At the r2SCAN level, LiZr3 (space group Cmcm) shows a frequency of the lowest Γ-point optical mode (negative values denote imaginary frequencies) of 28.89 cm-1.
According to PBE0, Cu2CdSiSSe3 (space group Cm) has a calculated smallest valence-to-conduction band gap at the same k-point of 2.364 eV.
According to HSE06, CoGeLa$_2$ (space group R3m, no. 160) has a formation enthalpy of -0.36 eV per atom.
At the r2SCAN level, AuPSr$_2$ (space group R3m, no. 160) shows an energy relative to the Fm-3m phase of 31.45 meV/atom.